Computed values

GeSi8C3 (Cm), +1% [001] uniaxial strain
functional: DFT-PBE
length of lattice vector a: 9.705 Å
b-axis lattice constant: 3.393 Å
c-axis lattice parameter: 12.12 Å
mass density: 2.810 g/cm^3
⟨dNN⟩: 1.961 Å
minimum first-shell coordination distance d_min of C: 1.613 Å

Ba3WSe6 (Fm-3m)
functional: DFT-PBE
remark: doubtful: it includes the strain energy of another functional's geometry
formation enthalpy: -1.07 eV/atom

SnGeO3 (R32)
functional: DFT-PBE
formation enthalpy: -1.14 eV/atom

LiLaVAs2 (Pmmm), ferromagnetic configuration
functional: DFT (LDA)
formation enthalpy: -0.69 eV/atom